Simulation summary

With LAK on r2SCAN geometries, we obtain for an O atom (bonded to 1 In and 2 Ga; 3.95 Å from the defect) at an O vacancy (charge 0; the missing O was bonded to 1 In and 2 Zn; nearest metals Zn at 1.7 Å, Zn at 1.7 Å, In at 2.5 Å, Ga at 3.6 Å and Zn at 3.6 Å) in InGaZnO$_{4}$ (amorphous, quench rate = 270 K/ps) (remark: such values missed their lab check; a learned potential made the glass) a ¹⁷O NMR quadrupolar coupling parameter C_Q of 3.57 MHz.
With r2SCAN+rVV10, we obtain for the reaction RuCpEt(CO)2 → Ru(C5H5)Et(CO)* + CO (RuCpEt(CO)2 = dicarbonyl(cyclopentadienyl)(ethyl)ruthenium) at a full inhibitor layer of (dimethylamino)trimethylsilane (bound by SiMe3(NMe2) + H* → SiC3H9* + C2H7N; 2.8 per nm²), less one molecule per cell, on amorphous SiO$_{2}$ surface bearing 4.1 OH groups per nm² (simulation cell cross-section 1.45 nm²) (remark: one patch of a glass that a learned potential made; the slab has a lower form) a Bader charge on the reacting O atom in the transition state of -1.45 e, a Bader charge on the reacting Ru atom in the transition state of 0.83 e and a Bader charge on the reacting C atom in the transition state of 1.06 e.
Calculations on the reaction HfCp(OMe)3 → C8H13HfO3* + H* (by C-H scission; HfCp(OMe)3 = (cyclopentadienyl)trimethoxohafnium) at a full inhibitor layer of acetylacetone (enol) (bound by Hacac → C5H7O2* + ½ H2; 2.5 per nm²) on clean Ru(0001) surface (1.57 nm² surface unit cell, gas-phase pressure of 10 Pa) with transition-state theory on rev-vdW-DF2//r2SCAN+rVV10 (remark: not checked against measurements; assumes that the H is carried off; the inhibitors move aside, over an unknown barrier; with estimated vibrations) yield a log10 of the net rate per site in s⁻¹ at 150 °C, ignoring competing reactions of -10.3, a log10 of the net rate per site in s⁻¹ at 250 °C, ignoring competing reactions of -9.5 and a log10 of the net rate per site in s⁻¹ at 350 °C, ignoring competing reactions of -9.0.
With HISS, we obtain for the Ru$_{\mathrm{i}}$ defect in monoclinic hafnium dioxide (P2$_{1}$/c) (net spin moment: 1 μB for charge -1, 0 μB for charge -2) (remark: one charge is never the lowest (negative U); the host also self-traps holes; such values missed their lab check) an emission FWHM at 0 K for hole capture in charge state -2 of 0.50 eV.
With rev-vdW-DF2//r2SCAN+rVV10, we obtain for the reaction Ru(EtCp)(dmpd) → Ru(dmpd)* + EtCp* (Ru(EtCp)(dmpd) = (2,4-dimethylpentadienyl)(ethylcyclopentadienyl)ruthenium) on clean Mo(110) surface (simulation cell cross-section 1.12 nm²) (remark: r2SCAN+rVV10 missed its lab check on barriers; a higher saddle may lie on the way) an apparent barrier (transition state vs. separated reactants) of -1.68 eV and a max ΔE‡ from a minimum on the path of 2.46 eV.
With HSE06+D3(BJ)//r2SCAN+rVV10, we obtain for Al ad-cluster of 4 atoms on Si(111) with full H termination, one H to each top Si atom (putative global minimum, unreacted with the surface) (remark: the same calculation in r2SCAN+rVV10 missed its lab check; rests on an intact structure that is metastable against reacting with the surface; the flat form may be barely stable, or a saddle; the flat form isn't level) an E$_{b}$/n relative to isolated gas-phase atoms (positive = bound) of 1.91 eV and an E_2 + E_2 − E$_{N}$ (adsorbed clusters, N the total number of atoms) of 2.08 eV.